First-principles data

Compound & Space group & Case & Method & Remark & Result \\
\hline
Na$_2$FeAlO$_4$ (sodium iron aluminum oxide) & P4$_1$, no. 76 & - & r²SCANh & - & calculated lowest direct bandgap 4.37 eV; mass density 3.06 g/cm³; energy relative to the most stable decomposition products 14 meV/atom \\
NaCl (100)/BaF$_2$ (111) & - & - & r²SCAN+rVV10 & - & W$_{sep}$ 0.429 J/m²; minimum distance across the interface d$_{min}$ 2.26 Å; interface dipole (ID) 0.465 eV \\
P63/mmc GaS(0001) on P63/mmc MoS2(0001), fit 2 & - & - & r²SCAN+rVV10 & - & W$_{sep}$ 0.258 J/m²; minimum distance across the interface d$_{min}$ 3.41 Å; interface dipole (ID) -0.0508 eV \\
Al (100)/WO$_3$ (001) interface & - & - & r²SCAN+rVV10 with HSE06 band edges & this method failed a lab check: a barrier's change between two metals on one substrate & n-type Schottky barrier -0.856 eV; p-type Schottky barrier 2.52 eV \\
MnTi$_3$N$_4$ (manganese titanium nitride) & I4/mmm, no. 139 & - & DFT-r2SCAN & - & B$_0$ 260 GPa \\
Fm-3m BaTe(100) on Pnma Ca2Ge(001) & - & - & r²SCAN+rVV10 & - & W$_{sep}$ 0.651 J/m²; minimum distance across the interface d$_{min}$ 3.13 Å; interface dipole (ID) -0.148 eV \\
CoNi & Pmma & (001) surface & DFT-PBEsol & - & work function φ 5.01 eV \\
amorphous Mg2Y2O5 on 4H-SiC & - & - & r²SCAN with hybrid band edges & a learned potential made the glass & valence-band offset ΔE$_v$ (barrier for holes from 4H-SiC into Mg$_2$Y$_2$O$_5$) 2.53 eV \\
Pt (100)/Y$_3$Ge$_5$ (001) & - & - & r²SCAN+rVV10 & - & W$_{sep}$ 5.00 J/m²; minimum distance across the interface d$_{min}$ 2.43 Å; V$_{CPD}$ 1.36 eV \\
In (101)/CeO$_2$ (111) & - & - & r²SCAN+rVV10 & this method failed a lab check: work of separation & W$_{sep}$ 0.881 J/m² \\
NbIr$_3$ (100)/t-ZrO$_2$ (001) & - & - & r²SCAN+rVV10 & - & minimum distance across the interface d$_{min}$ 2.00 Å; interface dipole (ID) 0.956 eV \\
TiN (100)/SiC$_2$N$_4$ (100) & - & - & r²SCAN+rVV10 & - & minimum distance across the interface d$_{min}$ 1.72 Å; interface dipole (ID) -3.16 eV \\
InP (100) deposited on orthorhombic SrZrO$_3$ (010), coincidence cell 2 & - & - & r²SCAN+rVV10 with HSE06 band edges & - & E$_v$(InP) - E$_v$(SrZrO$_3$) 2.05 eV; E$_c$(InP) - E$_c$(SrZrO$_3$) -1.87 eV \\
Pd (110)/SrPd$_2$ (110), coincidence cell 3 & - & - & r²SCAN+rVV10 & - & W$_{sep}$ 3.49 J/m²; minimum distance across the interface d$_{min}$ 2.68 Å; V$_{CPD}$ 1.01 eV \\
a-AlNbO$_4$–GaN interface & - & - & r²SCAN with hybrid band edges & a learned potential made the glass & valence-band offset ΔE$_v$ (barrier for holes from GaN into AlNbO$_4$) 1.42 eV \\
CaZrO$_3$ (100)/Bi$_2$SiO$_5$ (110) & - & - & r²SCAN+rVV10 & - & W$_{sep}$ 1.49 J/m²; minimum distance across the interface d$_{min}$ 2.08 Å; interface dipole (ID) 0.915 eV \\